{"compound": "KTiPBr", "space_group": "R3m", "system": "(11-20) surface, 3.8 Å film", "method": "PBEsol", "mean NN distance [Å]": 2.622, "distance between the top and bottom atomic planes of the slab [Å]": 2.729, "min. internuclear distance [Å]": 2.354}
{"compound": "Sc2Sb2S3Te3", "space_group": "Cm", "system": "sheet, 1 layer", "method": "PBE+D3(BJ)", "mean NN distance [Å]": 2.694, "thickness t measured between outermost atomic centres [Å]": 6.967, "lattice parameter along the a axis [Å]": 3.994, "unit cell dimension b [Å]": 6.900}
{"compound": "CoPdSi2", "space_group": "P21/m", "system": "(010) surface, 6.6 Å film", "method": "PBE", "mean NN distance [Å]": 2.257, "distance between the top and bottom atomic planes of the slab [Å]": 4.811, "min. internuclear distance [Å]": 2.182}
{"compound": "NbWSi4 (niobium tungsten silicide)", "space_group": "Cmmm, no. 65", "system": "(010) surface, t_film = 4.0 Å", "method": "PBE", "mean NN distance [Å]": 2.505, "distance between the top and bottom atomic planes of the slab [Å]": 2.453, "min. internuclear distance [Å]": 2.453}
{"compound": "NbN", "space_group": "I41md", "system": "(110) surface, 6.2 Å film", "method": "PBE", "mean NN distance [Å]": 2.135, "distance between the top and bottom atomic planes of the slab [Å]": 5.004, "min. internuclear distance [Å]": 2.111}
{"compound": "Te (tellurium)", "space_group": "Pm-3m, no. 221", "system": "(001) surface, t_film = 12.8 Å", "method": "PBE", "mean NN distance [Å]": 3.107, "distance between the top and bottom atomic planes of the slab [Å]": 9.389, "min. internuclear distance [Å]": 3.038}
{"compound": "CdSiO3 (cadmium metasilicate)", "space_group": "C2/m, no. 12", "system": "(100) surface, t_film = 13.5 Å", "method": "PBE", "mean NN distance [Å]": 1.762, "distance between the top and bottom atomic planes of the slab [Å]": 13.01, "min. internuclear distance [Å]": 1.609}
{"compound": "TiMoC2 (titanium molybdenum carbide)", "space_group": "R-3m, no. 166", "system": "(11-20) surface, t_film = 6.1 Å", "method": "r2SCAN", "mean NN distance [Å]": 2.050, "distance between the top and bottom atomic planes of the slab [Å]": 4.601, "min. internuclear distance [Å]": 1.992}
{"compound": "CoSbS (cobalt antimony sulfide)", "space_group": "P213, no. 198", "system": "(001) surface, t_film = 11.7 Å", "method": "PBE", "mean NN distance [Å]": 2.319, "distance between the top and bottom atomic planes of the slab [Å]": 10.29, "min. internuclear distance [Å]": 2.169}
{"compound": "hexagonal tungsten disilicide(0001) slab", "system": "t_film = 4.4 Å", "method": "r2SCAN", "mean NN distance [Å]": 2.528, "distance between the top and bottom atomic planes of the slab [Å]": 2.405, "min. internuclear distance [Å]": 2.528}
{"compound": "Ta-Mo-Co compound Ta2MoCo9", "space_group": "R-3m, no. 166", "system": "(0001) surface, t_film = 6.1 Å", "method": "PBEsol", "mean NN distance [Å]": 2.461, "distance between the top and bottom atomic planes of the slab [Å]": 4.075, "min. internuclear distance [Å]": 2.449}
{"compound": "LaAlGe (lanthanum aluminum germanide)", "space_group": "I41md, no. 109", "system": "(110) surface, t_film = 4.6 Å", "method": "PBE", "mean NN distance [Å]": 2.703, "distance between the top and bottom atomic planes of the slab [Å]": 3.164, "min. internuclear distance [Å]": 2.493}
{"compound": "TaS2 (tantalum disulfide)", "space_group": "R-3m, no. 166", "system": "freestanding sheet, 2-layer", "method": "r²SCAN+D3(BJ)", "mean NN distance [Å]": 2.466, "thickness t measured between outermost atomic centres [Å]": 9.109, "average interlayer spacing [Å]": 6.074}
{"compound": "B1 silver chloride(001) slab", "system": "t_film = 8.2 Å", "method": "r2SCAN", "mean NN distance [Å]": 2.743, "distance between the top and bottom atomic planes of the slab [Å]": 5.670, "min. internuclear distance [Å]": 2.713}
{"compound": "B27 titanium monosilicide(001) slab", "system": "t_film = 7.5 Å", "method": "PBE", "mean NN distance [Å]": 2.461, "distance between the top and bottom atomic planes of the slab [Å]": 6.626, "min. internuclear distance [Å]": 2.370}
{"compound": "ZrTa2C3 (zirconium tantalum carbide)", "space_group": "Immm, no. 71", "system": "(001) surface, t_film = 14.5 Å", "method": "PBE", "mean NN distance [Å]": 2.226, "distance between the top and bottom atomic planes of the slab [Å]": 12.98, "min. internuclear distance [Å]": 2.120}
{"compound": "GaP (gallium phosphide)", "system": "slab cut parallel to the (110) plane, thickness of about 8 Å, with substitution of the outermost P by As", "method": "PBEsol", "mean NN distance [Å]": 2.348, "thickness t measured between outermost atomic centres [Å]": 6.499, "shortest interatomic distance between a substituted site and the remainder of the film [Å]": 2.397}
{"compound": "CaAl2Si2 (calcium aluminum silicide)", "space_group": "P-3m1, no. 164", "system": "(11-20) surface, t_film = 8.3 Å", "method": "PBE", "mean NN distance [Å]": 2.583, "distance between the top and bottom atomic planes of the slab [Å]": 6.572, "min. internuclear distance [Å]": 2.455}
{"compound": "HgSiN2(11-20) slab", "space_group": "P3m1, no. 156", "system": "t_film = 4.7 Å", "method": "PBE", "remark": "doubtful: the cells may differ in a second way, such as a distortion that only some of them made, so their differences needn't come from the stated change", "mean NN distance [Å]": 1.884, "distance between the top and bottom atomic planes of the slab [Å]": 4.289, "min. internuclear distance [Å]": 1.732}
{"compound": "AlB2P2As", "space_group": "P3m1", "system": "(11-20) surface, 5.2 Å film", "method": "PBE", "mean NN distance [Å]": 2.026, "distance between the top and bottom atomic planes of the slab [Å]": 4.352, "min. internuclear distance [Å]": 1.912}
{"compound": "InSbTe2Se", "system": "freestanding sheet", "method": "PBE", "mean NN distance [Å]": 2.877, "thickness t measured between outermost atomic centres [Å]": 7.299, "lattice parameter along the a axis [Å]": 4.262, "unit cell dimension b [Å]": 7.179, "average distance from Te to its 3 nearest neighbors [Å]": 3.037, "average distance from Se to its 3 nearest neighbors [Å]": 2.792}
{"compound": "MnSb (manganese antimonide)", "system": "slab cut parallel to the (10-10) plane, thickness of about 10 Å, with substitution of the outermost Sb by P", "method": "PBEsol", "mean NN distance [Å]": 2.562, "thickness t measured between outermost atomic centres [Å]": 8.200, "shortest interatomic distance between a substituted site and the remainder of the film [Å]": 2.438}
{"compound": "B2AsSb(11-20) slab", "space_group": "P3m1, no. 156", "system": "t_film = 7.1 Å", "method": "PBE", "mean NN distance [Å]": 2.082, "distance between the top and bottom atomic planes of the slab [Å]": 5.944, "min. internuclear distance [Å]": 1.988}
{"compound": "SrPbHf2O6 (strontium lead hafnium oxide)", "space_group": "I-42m, no. 121", "system": "(100) surface, t_film = 5.7 Å", "method": "PBEsol", "mean NN distance [Å]": 2.052, "distance between the top and bottom atomic planes of the slab [Å]": 4.387, "min. internuclear distance [Å]": 1.893}
{"compound": "Ni-Al compound Ni3Al4", "space_group": "C2/m, no. 12", "system": "(110) surface, t_film = 10.9 Å", "method": "PBEsol", "mean NN distance [Å]": 2.360, "distance between the top and bottom atomic planes of the slab [Å]": 9.216, "min. internuclear distance [Å]": 2.308}
{"compound": "rutile (titanium dioxide)", "system": "(100) surface, t_film = 6.9 Å", "method": "PBEsol", "mean NN distance [Å]": 1.871, "distance between the top and bottom atomic planes of the slab [Å]": 6.470, "min. internuclear distance [Å]": 1.844}
{"compound": "Ru-Cu compound RuCu2", "space_group": "I4/mmm, no. 139", "system": "(001) surface, t_film = 11.6 Å", "method": "PBE", "mean NN distance [Å]": 2.563, "distance between the top and bottom atomic planes of the slab [Å]": 9.643, "min. internuclear distance [Å]": 2.563}
{"compound": "Ge2Si", "space_group": "I4/mmm, no. 139", "system": "freestanding sheet, 4-layer", "method": "rev-vdW-DF2", "mean NN distance [Å]": 2.711, "thickness t measured between outermost atomic centres [Å]": 18.83, "average interlayer spacing [Å]": 5.311}
{"compound": "orthorhombic ruthenium diboride(100) slab", "system": "t_film = 4.3 Å", "method": "r2SCAN", "mean NN distance [Å]": 1.864, "distance between the top and bottom atomic planes of the slab [Å]": 2.690, "min. internuclear distance [Å]": 1.711}
{"compound": "RuNiGe2 (ruthenium nickel germanide)", "space_group": "P21, no. 4", "system": "(001) surface, t_film = 14.2 Å", "method": "PBEsol", "mean NN distance [Å]": 2.395, "distance between the top and bottom atomic planes of the slab [Å]": 13.64, "min. internuclear distance [Å]": 2.360}
{"compound": "Hf4AgIn", "space_group": "C2/m", "system": "(100) surface, 17.5 Å film", "method": "PBE", "mean NN distance [Å]": 3.004, "distance between the top and bottom atomic planes of the slab [Å]": 15.47, "min. internuclear distance [Å]": 2.968}
{"compound": "Ti2SiGe3(100) slab", "space_group": "C2, no. 5", "system": "t_film = 8.7 Å", "method": "PBE", "mean NN distance [Å]": 2.577, "distance between the top and bottom atomic planes of the slab [Å]": 7.018, "min. internuclear distance [Å]": 2.540}